amorphous SiO₂ surface at a coverage of 4.1 OH per nm², surface O atom (bonded to Si, and to Si of the adsorbate; 0.4 Å below the adsorbate-free surface's top heavy atom) beside the adsorbed product of the step O-Si(SiCl3)Cl2* + H2O → O-Si(SiCl3)Cl(OH)* + HCl (earlier: Si2Cl6 binds at O-H and loses Cl as HCl; SiCl3 = trichlorosilyl), at a coverage of 0.69/nm²; PBEsol ΔSCF on r²SCAN+rVV10 geometries (remark: its lab check passed, but had no case like this; one small patch, and a learned potential made the glass; the surface is metastable, as it has a lower form; the product may have lower forms); O 1s BE (vs. E_vac of the adsorbate-free surface, one-point calibration to experiment) 537.98 eV; XPS chemical shift of O 1s from the substrate component -0.18 eV